{"formula": "orthorhombic NiCo8Ge", "sg": "Cmmm, No. 65", "case": "(010) slab", "xc": "r²SCAN", "surface formation energy [J m-2]": 1.77}
{"formula": "orthorhombic LaGe3N5", "sg": "Pna21, No. 33", "xc": "r²SCAN", "ρ [g/cm3]": 5.90, "cohesive energy per atom [eV atom⁻¹]": 4.94}